a-InGaZnO4 cooled at a rate of 3 × 10¹² K/s, O atom (bonded to 1 In, 1 Ga and 1 Zn; 3.16 Å from the defect) at an O vacancy holding one H (charge +1; as H on metal; the missing O was bonded to 3 In; nearest metals In at 2.1 Å, In at 2.1 Å, In at 2.2 Å, Zn at 2.9 Å and Ga at 3.4 Å); LAK on r²SCAN geometries (remark: such values missed their lab check; a learned potential made the glass); ¹⁷O NMR quadrupolar coupling parameter C_Q: 3.78 MHz